DFT results

| compound | space group | system | method | remark | result |
|---|---|---|---|---|---|
| BaZn2O3 | Immm | - | optB88-vdW | - | hole effective mass (harmonic mean over directions) 0.961 m0; shear modulus (VRH average) 52.53 GPa; Hill-averaged Young's modulus 137.3 GPa; ν<sub>H</sub> 0.307; longitudinal wave velocity of the polycrystalline aggregate 5.412 km s⁻¹ |
| triclinic C<sub>10</sub>H<sub>15</sub>N<sub>3</sub>O<sub>8</sub> | #1 | - | rev-vdW-DF2 | doubtful | hole effective mass (harmonic mean over directions) 3.317 m0 |
| chalcopyrite ZnSiAs<sub>2</sub> | - | uniaxial strain ∥ [001]: +3.6%, transverse dimensions constant | DFT (r2SCAN) | - | hole effective mass (harmonic mean over directions) 0.192 m0; E<sub>strain</sub> 9.787 meV per atom; uniaxial stress σ (positive in tension) 4.113 GPa |
| trigonal Hf<sub>3</sub>PtS<sub>8</sub> | #164 | - | r2SCAN+D3(BJ) | - | hole effective mass (harmonic mean over directions) 1.078 m0 |
| orthorhombic KLaHf<sub>2</sub>O<sub>6</sub> | #38 | - | BLYP | - | hole effective mass (harmonic mean over directions) 1.394 m0 |
| tetragonal Cs<sub>2</sub>Ca<sub>2</sub>PAs | #99 | - | DFT-LDA | - | hole effective mass (harmonic mean over directions) 1.044 m0 |
| rhombohedral TlInMnSnI<sub>6</sub> | #146 | - | DFT (r2SCAN) | - | hole effective mass (harmonic mean over directions) 0.526 m0; highest spin moment of any atom 4.462 Bohr magnetons |
| InGaAl4Sb4P2 | Cm | - | DFT (r2SCAN) | - | hole effective mass (harmonic mean over directions) 0.173 m0 |
| C18H10Br2N2 | P21/c | - | PBEsol+D3(BJ) | - | hole effective mass (harmonic mean over directions) 2.901 m0 |
| monoclinic C<sub>4</sub>OS<sub>5</sub> | #7 | P = 8 GPa | r2SCAN+D3(BJ) | - | hole effective mass (harmonic mean over directions) 1.231 m0 |
| MgCd4Se2Te3 | R3m | - | DFT (PBEsol) | - | hole effective mass (harmonic mean over directions) 0.192 m0 |
| CN2OSe2 | P212121 | at 1 GPa | rev-vdW-DF2 | - | hole effective mass (harmonic mean over directions) 3.169 m0 |
| PbMnCdF6 | P312 | - | BEEF-vdW | - | hole effective mass (harmonic mean over directions) 3.504 m0; highest spin moment of any atom 4.578 Bohr magnetons |
| triclinic CH<sub>7</sub>In<sub>3</sub>O | #2 | - | DFT-LDA | - | hole effective mass (harmonic mean over directions) 1.171 m0 |
| C7H7NO3Te | P-1 | - | r2SCAN+rVV10 | doubtful | hole effective mass (harmonic mean over directions) 1.761 m0 |
| Cd3Be2Te5 | Imm2 | - | PBEsol+D3(BJ) | - | hole effective mass (harmonic mean over directions) 0.234 m0 |
| tetragonal Sr<sub>3</sub>Ga<sub>2</sub>Cu<sub>2</sub>O<sub>5</sub>Se<sub>2</sub> | #139 | - | DFT (r2SCAN) | doubtful: the gap is so narrow that the bands may be inverted | hole effective mass (harmonic mean over directions) 0.507 m0 |
| rhombohedral YbOCl | #166 | uniaxial [11-20] strain of -1% | MS1 | 4f levels left out | hole effective mass (harmonic mean over directions) 2.209 m0 |
| M'-LuTaO4 | P2/c | +0.75% biaxial strain in the (010) plane | SCAN | - | hole effective mass (harmonic mean over directions) 1.648 m0 |
| O1-NiO<sub>2</sub> | #164 | uniaxial strain ∥ [0001]: +3%, transverse dimensions constant | mTASK | - | hole effective mass (harmonic mean over directions) 3.116 m0 |
| vacancy-ordered double perovskite caesium hexachloroplatinate | Fm-3m, #225 | - | DFT (PBEsol) | - | hole effective mass (harmonic mean over directions) 3.282 m0 |
| orthorhombic HfZr<sub>3</sub>O<sub>8</sub> | #21 | - | DFT (PBEsol) | doubtful | hole effective mass (harmonic mean over directions) 1.152 m0 |
| C10H7N3 | P-1 | -1.2% biaxial strain in the (010) plane | rVV10 | doubtful | hole effective mass (harmonic mean over directions) 8.204 m0 |
| orthorhombic BaSrRhH<sub>5</sub> | #44 | - | vdW-DF-cx | doubtful | hole effective mass (harmonic mean over directions) 1.681 m0 |